Calculated properties

Task: estimate the r²SCAN+rVV10//rev-vdW-DF2 result for an adsorbed H atom on Si-terminated tetragonal WSi2(112) in the presence of preadsorbed F (12.1 atoms nm⁻²) (supercell area of 1.24 nm²) (remark: the same calculation in rev-vdW-DF2 missed its lab check on clean surfaces; the surface itself rearranges; the layer has a lower arrangement that the search missed; the search may have missed a lower arrangement of the layer; may include a further rebuilding of the surface).
Answer: energy of formation from H2(g) -0.55 eV and coverage-induced change in adsorption energy from the clean surface (positive if weaker) 0.13 eV

Q: What does transition-state theory on r²SCAN+rVV10 give for an individual manganese atom adsorbed on the (110) surface of copper under an equibiaxial compressive strain of 3% (remark: not checked against measurements; only a scale, as the barrier is under 3 kT)?
A: The jump rate per path along the easiest diffusion direction at 400 °C is 1.7e+11 s⁻¹.

Q: What does r²SCAN+rVV10 give for a gain peak (mostly the up-and-down vibration of H bonded to three Mo) in the infrared difference spectrum (after less before, reacting groups only, field normal to the surface, 20 cm-1 line width) of the step NH3 → NH2* + H* (NH3 dissociates at a bond to H) on Mo(110), with half a layer of O in threefold hollows (2×1) (1.1 nm² cell) (remark: not checked against measurements; the product may have lower forms)?
A: The per-cell gain in infrared absorption intensity, given as that of one equally tall line is 1.6 km/mol.

Q: What does rev-vdW-DF2 give for solid Ti(C6H10NO2)2(OtBu)2 (C6H10NO2 has SMILES CC([O-])=CC(=O)N(C)C) (molecular solid, C2/c, 2 f.u. per primitive cell) (remark: this method missed its lab check on differences between like compounds)?
A: The ΔZPE of sublimation is -5.4 kJ mol⁻¹.

Q: What does optB86b-vdW on r²SCAN geometries give for vacancy-mediated Zr diffusion in palladium silicide (space group No. 189) (on the Pd sublattice, in a pair with one Pd vacancy) (remark: the same calculation in r2SCAN missed its lab check; the whole cell distorts, so it may depend on the cell's size)?
A: The extrinsic diffusion activation energy (fixed vacancy concentration) is 1.34 eV.

Task: estimate the PBEsol result for the band of the Al-C stretch of CH3 bonded to Al (mixed with the skeletal bend at Al bonded to two C and two O; rock of CH3 bonded to Al; one mode per cell) at the reacting site after the step O-H* + AlMe3 → O-AlMe2* + CH4 on hydroxylated monoclinic HfO2(-111) slab carrying 2.3 bridging and 2.3 terminal OH groups per square nanometer (1.3 nm² surface cell) (remark: the product may have lower forms).
Answer: mean length of the bonds involved in the stretch 1.958 angstrom

Task: estimate the LC-ωPBE-D3(BJ)/SMD//B3LYP-D4 result for the aqueous cleavage of the Si-N bond of SiCl(OH)2-NHSiH3 (a cluster model of nitride with leftover Cl) by HF2⁻ with NH4⁺ (associative reaction path, 1 M etchant as a preformed complex, 3 added explicit waters) (remark: this method missed its lab check).
Answer: free energy of the product complex with respect to the isolated reactants at 25 °C -33.6 kJ mol⁻¹

Q: What does r2SCAN give for a Zn atom (neighbours O at 1.86, 1.93 and 1.96 Å; nearest metal In at 2.98 Å; 3.28 Å from the defect) at interstitial H (charge +1; as a hydroxyl; nearest metals Ga at 2.4 Å, Zn at 2.6 Å, In at 2.7 Å, Ga at 3.2 Å and Zn at 3.3 Å) in reduced-density amorphous InGaZnO4 (ρ = 4.75 g cm⁻³) (remark: not checked against measurements; a learned potential made the glass; includes a lasting rearrangement of the glass; without the cell's charged background, about 0.2 eV higher per unit of positive charge; with the core hole its sign may differ)?
A: The Zn 1s binding energy shift without final-state effects, relative to the Zn average in the defect-free film is 0.67 eV and the defect-induced initial-state shift in the Zn 1s binding energy of the same atom is 1.17 eV.

Task: estimate the r2SCAN result for GaN (P63mc) with In on 2.78% of the Ga sites (1.2×10²¹ cm⁻³) (periodic array of neutral dopants, at the undoped r2SCAN lattice, no spin-orbit coupling) (remark: the same calculation in HSE06 missed its lab check).
Answer: theoretical shift in bandgap energy from the undoped to the doped crystal (host-like band edges) -0.052 eV

Task: estimate the r2SCAN result for an In atom (bonded to 6 O; 3.86 Å from the defect) at an O vacancy holding two H (charge +2; as one H on metal and a hydroxyl; the missing O was bonded to 3 In; nearest metals In at 2.0 Å, In at 2.3 Å, In at 2.7 Å, Zn at 2.8 Å and In at 3.5 Å) in indium zinc oxide (amorphous, 5 In per 1 Zn) (remark: such values missed their lab check, which had only other elements; a learned potential made the glass; the sign means little, as η is near 1).
Answer: C_Q(¹¹⁵In) 170 MHz and quadrupolar asymmetry parameter ηQ 0.91

Q: What does RPBE//rev-vdW-DF2 give for SiH3Cl* → SiH2Cl* + H* on Br-precovered, Si-terminated tetragonal MoSi2(112) (6.5 Br/nm²) (supercell area of 1.24 nm²) (remark: the surface itself rearranges; the layer has a lower arrangement that the search missed; the barrier may be too high, as the path starts above the reactants' lowest state; the layer rearranges into a higher form than its reference, and a lower one may exist; the reactant is unbound in this method, so this means little)?
A: The energy barrier for the surface reaction from the adsorbed initial state is 1.68 eV.

Task: estimate the HSE06+D3(BJ)//r²SCAN+rVV10 result for a single Mg adatom on bare wurtzite ZnO(10-10) (unreacted with the surface) (remark: the same calculation in r2SCAN+rVV10 missed its lab check; rests on an intact structure that is metastable against reacting with the surface).
Answer: Eb = E_slab + E_atom − E_slab+atom 1.77 eV